Simulation summary

| compound | case | method | remark | initial-state In 3d binding-energy shift from the perfect crystal (mean over 2 atoms 3.2 Å from the defect's centre) [eV] | initial-state In 3d binding-energy shift from the perfect crystal (one atom 3.3 Å from the defect's centre, the lower in value of 2 sorts there) [eV] | initial-state In 3d binding-energy shift from the perfect crystal (one atom 3.3 Å from the defect's centre, the higher in value of 2 sorts there) [eV] | initial-state In 3d binding-energy shift from the perfect crystal (one atom 3.4 Å from the defect's centre, the lower in value of 2 sorts there) [eV] | initial-state In 3d binding-energy shift from the perfect crystal (one atom 3.4 Å from the defect's centre, the higher in value of 2 sorts there) [eV] | initial-state In 3d binding-energy shift from the perfect crystal (one atom 3.5 Å from the defect's centre) [eV] |
|---|---|---|---|---|---|---|---|---|---|
| c-In2O3 | Be dopant on an In site, In site (6 × O, 2.13–2.23 Å), q = -1 | r2SCAN | such values missed their lab check, which had only other elements | -0.23 | -0.47 | -0.15 | -0.44 | -0.23 | -0.31 |